First-principles data

C [Fd-3m], N on C's site next to Sn on C's site, charge 0, spin 1/2, about Cs symmetry, nucleus: C with 4 C at 1.53 to 1.55 Å, 2.35 Å from the atom with the most spin; DFT-HSE06; principal ¹³C hyperfine value (smallest in size) 12.7 MHz; principal ¹³C hyperfine value (middle in size) 13.4 MHz; principal ¹³C hyperfine value (largest in size) 17.5 MHz; core-polarization part of the isotropic ¹³C hyperfine coupling -0.81 MHz